{"formula": "amorphous Ga-Zn oxide (Ga:Zn = 1:5)", "case": "O atom (of a hydroxyl; neighbours Zn at 2.01 Å (which has 4 O), Zn at 2.03 Å (3 O), Zn at 2.06 Å (4 O); H at 0.980 Å; 0.98 Å from the defect) at interstitial H (charge -1; as a hydroxyl; nearest metals Zn at 2.4 Å, Zn at 2.5 Å, Zn at 2.5 Å, Zn at 2.6 Å and Ga at 2.8 Å)", "xc": "LAK ΔSCF on r²SCAN geometries", "remark": "a learned potential made the glass; metals trap two of the electrons, and in HSE06 such forms are almost never as stable as charge +1; includes a lasting rearrangement of the glass; without the cell's charged background, about 0.2 eV higher per unit of positive charge", "core-level O 1s binding-energy shift (relative to its element's mean in the defect-free film) [eV]": 1.52}